compound  space group  system  functional  remark  result
oxygen vacancy in amorphous indium–gallium–zinc oxide (In:Ga:Zn atomic ratio 2:1:2)  -  EF = E_CBM, μ = ½E(O2)  r²SCAN  a learned potential made the glass; not checked against measurements; some of its traps are shallow in r2SCAN, and may ionise in a larger cell  formation energy spread (1σ) over sites at charge 0 0.35 eV
wurtzite Al0.75Sc0.25N with 6.25% Ca on the cation sublattice compensated by V_N on 2.08% of N sites  -  fully relaxed, single Al33Sc12Ca3N47 SQS, single domain  r²SCAN  the same calculation in r2SCAN+rVV10 missed its lab check  d33 22.1 pm/V; d31 -6.9 pm/V; d15 -3.3 pm/V; d33,f with in-plane substrate clamping, along c 14.47 pm/V
gaseous SiH3(OPh)  -  name: (phenoxy)silane  ωB97M-V//ωB97X-D3(BJ)  the ion is at best metastable  root-mean-square radius of the excess electron's orbital at the optimized anion geometry 2.0 Å
SrTiO3 (perovskite, 8 f.u. cell, 3 Sn in place of Ti)  -  1 SQS cell, unstressed, sp. gr. P1, apc ≤ bpc ≤ cpc, monodomain, 0 K, const. strain  PBEsol  the same calculation in r2SCAN+rVV10 missed its lab check; functionals disagree on how polar it is; seems to include a switch that may be irreversible; the cell is polar, so this may be a frozen ferroelectric's response; omits the quantum motion that keeps real SrTiO3 non-polar  large-signal εr (E ∥ b, ±1 MV/cm) 153; electric-field-induced polarisation at 1 MV/cm along the stiffer of +b and −b 5.42 μC cm⁻²; volumetric capacitive energy density at 1 MV cm⁻¹ along b, for the field sign giving the smaller induced polarization 2.44 J/cm³; induced polarization ΔP at E = 1 MV/cm in the more polarizable sense of b 21.46 μC cm⁻²; energy storage density at 1 MV/cm along b, in the softer direction 3.81 J/cm³
Ga in place of one Pt atom 4.0 Å below the Si-terminated PtSi(011) surface  -  axes b < a < c  BEEF-vdW on rescaled rev-vdW-DF2 geometries  the same calculation in rev-vdW-DF2 missed its lab check on pure metals  substitution energy of Ga for Pt (Ga referenced to gas-phase GaH3 minus 3/2 H2, Pt to solid Pt) 1.15 eV
Ir(111), with a quarter layer of O in fcc hollows (2×2)  -  C atom (in C2H5Zn; bonded to 3 H and C) of reacted ZnEt2 (split into C2H5Zn (on Ir) and C2H5 (on Ir)), coverage 0.98 per nm²  r2SCAN+rVV10  other products may be lower  length of the shortest carbon–hydrogen bond 1.09 Å; maximum C–H bond length 1.10 Å; interatomic distance between bonded C atoms 1.53 Å; height h above the top non-H atom of the adsorbate-free slab 2.5 Å
hafnium zirconate (HfZrO4)  P21  P(O), ordered alloy structure, 2a position with a local environment of 2 Zr, 1 Hf and 1 O, site–neighbour distances averaging 2.21 Å  DD-RSH-CAM  this method missed its lab check  (3+/1+) defect level above the top of the valence band 3.54 eV; (3+/1+) defect level below the bottom of the conduction band 3.20 eV; (1+/1-) defect level above the top of the valence band 3.97 eV; (1+/1-) defect level below the bottom of the conduction band 2.77 eV
wurtzite AlN with compensating vacancies on 4.17% of the cation sites and compensating vacancies on 4.17% of the N sites  -  stress-free, Al46N46 cell, single domain  LDA  -  stiffness tensor element c11 338 GPa; stiffness tensor element c12 133 GPa; stiffness tensor element c13 100 GPa; stiffness tensor element c33 292 GPa; stiffness tensor element c44 99 GPa
bare (111) face of copper  -  reaction RuO4 → RuO3* + O* at a full inhibitor layer of pivalic acid (bound by tBuCOOH → C5H9O2* + ½ H2; 3.4 per nm²), less one molecule per cell,, cell footprint 1.48 nm², gas pressure set to 10 Pa  transition-state theory on rev-vdW-DF2//r2SCAN+rVV10  not checked against measurements; the inhibitors move aside, over an unknown barrier; the product can fall back, so it assumes a further step that takes 1 s; with estimated vibrations  log10(r_net / s⁻¹) per site at 150 °C, competing reactions neglected -8.3; log10(r_net / s⁻¹) per site at 250 °C, competing reactions neglected -6.6; log10(r_net / s⁻¹) per site at 350 °C, competing reactions neglected -5.4
amorphous In-Zn oxide (In:Zn = 1:2)  -  Zn atom (bonded to 4 O; 2.82 Å from the defect) at interstitial H (charge -1; as a hydroxyl; nearest metals In at 2.6 Å, Zn at 2.7 Å, In at 2.8 Å, Zn at 2.8 Å and Zn at 2.9 Å)  r²SCAN  such values missed their lab check; a learned potential made the glass; metals trap two of the electrons, and in HSE06 such forms are almost never as stable as charge +1; includes a lasting rearrangement of the glass  ⁶⁷Zn NQCC (C_Q) 14.4 MHz; asymmetry ηQ of the quadrupole coupling tensor 0.23
gaseous SI⁻  -  singlet, anion of: sulfur monoiodide  ωB97X-D3(BJ)  -  S partial atomic charge (Hirshfeld) -0.67 e; I partial atomic charge (Hirshfeld) -0.33 e
TiB  Pnma  (100) top surface, current along [010], single crystal with fully diffuse surfaces  r2SCAN + a Boltzmann size-effect model  not checked against measurements; its bulk resistivity comes from a calculation that missed its lab check  electrical resistivity as a 5 nm thin film at 295 K 13.7 micro-ohm cm; electrical resistivity as a 10 nm thin film at 295 K 11.5 micro-ohm cm; electrical resistivity as a 20 nm thin film at 295 K 10.4 micro-ohm cm